Formula & System & Functional & Remark & Result \\
\hline
α-cristobalite SiO$_2$(101) surface with 4.9 single silanols/nm² & etch step (*CH2)2(*O)SiF + HCl(g) → (*CH2)2SiClF + *OH (HCl breaking the Si-O back bond; CH2 in place of two of the site's O neighbours), 1.63 nm² cell & HSE06-D3(BJ)//r²SCAN+rVV10 with a ωB97M-V cluster correction & r2SCAN+rVV10 missed its lab check on barriers; a higher saddle may lie on the way; the saddle covers only a later part of the step; the saddle covers only part of the step & reaction barrier measured from the adsorbed initial state 2.05 eV; transition-state energy relative to the separated reactants 1.55 eV; energy barrier for the reverse reaction 1.10 eV \\
otherwise Cl-covered Si(001)-2×1 & reaction SiH3CH3(g) → SiH3* + CH3* (dissociative adsorption) at the two atoms of one dimer (bare Si and bare Si), 2.36 nm² cell & r²SCAN+rVV10 & this method missed its lab check on barriers; a higher saddle may lie on the way & ΔE‡ relative to the adsorbed reactants 1.24 eV; transition-state energy relative to the separated reactants 0.51 eV; backward energy barrier 3.05 eV \\
2×1-reconstructed silicon (001) surface passivated with chlorine & reaction AsH3(g) + Cl* → AsH2* + HCl(g) (exchange with a surface group; the two bonds swap partners) at a surface Ge atom next to Si, 2.36 nm² cell & r²SCAN+rVV10 & not checked against measurements & ΔE‡ relative to the adsorbed reactants 0.82 eV; transition-state energy relative to the separated reactants 0.67 eV; backward activation energy from the adsorbed product complex 0.53 eV \\